{"formula": "Sc6FeAs2", "sg": "P-62m", "xc": "r²SCAN", "magnetization M [μB/atom]": 0.06}
{"formula": "Bi3SbO7", "sg": "P-1", "xc": "r2SCANh", "magnetization M [μB/atom]": 0.00}
{"formula": "ZrNbH₄", "sg": "P4/mmm", "xc": "r²SCAN", "magnetization M [μB/atom]": 0.00}
{"formula": "Li₃AuBi", "sg": "P2₁/m", "xc": "r²SCAN", "magnetization M [μB/atom]": 0.00}